Computed values

formula & symmetry & case & functional & result \\
\hline
C9H4Cl3IO & No. 2 & at 1.5 GPa & r²SCAN+D3(BJ)-ATM & hole conductivity effective mass (directional harmonic mean) 2.267 m_e \\
Na3BrI2 & No. 44 & - & PBEsol & cell volume per atom 40.8 Å³ per atom \\
MgTiIrAl & No. 216 & - & HSE06 & calculated VBM–CBM gap 1.66 eV \\
TaCoGa2 & No. 63 & - & r2SCAN & calculated density 11.24 g/cm³; ⟨d_NN⟩ 2.411 Å; lattice constant a 3.908 Å; b-axis lattice constant 9.206 Å; ⟨d_NN⟩ (Ta site, 13-fold coordination) 2.861 Å \\
La5As4P & No. 166 & - & SevenNet-l3i5 (machine-learned potential) & C44 44.99 GPa; Poisson's ratio ν_H in the Hill approximation 0.286; longitudinal sound speed in the polycrystalline material 4.356 km s⁻¹; polycrystalline transverse sound velocity 2.383 km s⁻¹; Debye temperature from elastic constants 256.9 K \\
Hf2S2TeSe & Imm2 & - & PET-MAD-S 1.6 (machine-learned potential) & Hill shear modulus 25.63 GPa; E_VRH 63.88 GPa; Poisson's ratio ν_H in the Hill approximation 0.246; longitudinal sound speed in the polycrystalline material 3.381 km s⁻¹; polycrystalline transverse sound velocity 1.962 km s⁻¹; Debye temperature from elastic constants 218.6 K \\
Si2GeC3 & No. 8 & - & r2SCAN & cell volume per atom 10.8 Å³ per atom \\
Gd2Ni8PbGe & No. 71 & - & r2SCAN & enthalpy of formation -0.30 eV per atom \\